α-cristobalite SiO2(101) with 4.9 single silanols per nm², band of the O-H stretch of hydrogen-bonded OH bonded to Hf and Si (one mode per cell) at the reacting site before the step O-HfI3* + H → O-HfI2* + HI (earlier: HfI4 binds at O-H and loses I as HI), 1.6 nm² cell by PBEsol (remark: not checked against measurements) => infrared intensity (per cell, field normal to the surface) 2.6 km/mol